Simulation summary

PtCuAl₄ (001) surface [C2/m], 14.1 Å film
functional: HSE06
calculated electronic band gap: 0.0 eV

SrScAgSSe₂ (110) surface [Cmcm], 11.5 Å film
functional: HISS
calculated electronic band gap: 2.7 eV

PbCd₂ZnSe₄ (010) surface [Cm], 6.4 Å film
functional: HSEsol
calculated electronic band gap: 2.3 eV

CaO2 [C2/c], (010) surface, 7.1 Å film
functional: HISS
calculated electronic band gap: 4.6 eV

AlBiS₂ (112̄0) surface [R3̄m], 8.7 Å film
functional: rev-vdW-DF2
calculated electronic band gap: 0.0 eV

HfZrMo₄O₁₆ [C2/m]
functional: r²SCANh
calculated electronic band gap: 4.2 eV

AgCu₇, (100) surface slab, about 7 Å thick
functional: LDA
calculated electronic band gap: 0.0 eV

HfGeO₄ (110) surface [I4₁/amd], 11.8 Å film
functional: r²SCAN
calculated electronic band gap: 4.2 eV

TiGe₂ [Pnma]
functional: PBEsol
calculated electronic band gap: 0.0 eV
experiment: TiGe2 (Fddd): band gap 0 eV (metallic, no gap)

Y₂Rh₂Zn (010) surface [Immm], 5.8 Å film
functional: HSE03
calculated electronic band gap: 0.0 eV

Hf₄Ru₃Ir, (100) surface slab, about 11 Å thick ({110} on the underlying cubic axes), with Pt for the outermost Ru
functional: HSE06
calculated electronic band gap: 0.0 eV

BaSr₃La₄N₄Se₄ [P1]
functional: sX-LDA
calculated electronic band gap: 1.9 eV

Mg₂Zn₃Al₂, (010) surface slab, about 10 Å thick (on the ordered crystal's own axes), with Cd for the outermost Mg
functional: HSE06
calculated electronic band gap: 0.0 eV

TaWMo₂Ru₂Pt₂ [Cmmm]
functional: HSE06
calculated electronic band gap: 0.0 eV

Mg₆Ni₂Ag [C2/m]
functional: PBEsol+DMFT
calculated electronic band gap: 0.0 eV

Mg₅Zr₄, (101) surface slab, about 8 Å thick ({103} on the underlying tetragonal axes), with Cd for the outermost Mg
functional: r²SCAN
calculated electronic band gap: 0.0 eV